Simulation summary

## CsK2O5Pu [Immm]
HSE06 results
computed direct band gap: 3.17 eV

## C32H26CuN8O10 [P-1]
r2SCAN+rVV10 results
computed direct band gap: 2.39 eV

## Rb2Mg(SeO4)2·6H2O [P21/c]
HSE06 results
computed direct band gap: 6.23 eV
computed energy gap including spin-orbit interaction: 6.23 eV

## AgCeF6Tl [P-31c]
r²SCAN results
computed direct band gap: 1.10 eV
computed energy gap including spin-orbit interaction: 0.98 eV

## MnO6Pd [P1]
HSE06 results
computed direct band gap: 1.98 eV

## BaCl6NpTl [P-31c]
r2SCAN+U results
computed direct band gap: 2.91 eV
computed energy gap including spin-orbit interaction: 2.71 eV

## CuTa2O6 [Imm2]
HSE06 results
computed direct band gap: 3.54 eV
computed energy gap including spin-orbit interaction: 3.52 eV
measured: CuTa2O6 (phase not stated): band gap 2.4 eV

## CeCs2Sc2Se6 [C2/m]
HSE06 results
computed direct band gap: 2.03 eV
computed energy gap including spin-orbit interaction: 1.75 eV
computed lowest direct energy gap with spin–orbit effects: 1.84 eV

## RbCr5S8 [C2/m]
HSE06 results
computed direct band gap: 2.04 eV

## CrMn2O6Zn [P1]
HSE06 results
computed direct band gap: 1.21 eV

## Ba3Mo2O9Y [Cm]
HSE06 results
computed direct band gap: 1.60 eV

## KS3TcTi [P2_1/m]
HSE06 results
computed direct band gap: 0.61 eV
computed energy gap including spin-orbit interaction: 0.37 eV
computed lowest direct energy gap with spin–orbit effects: 0.61 eV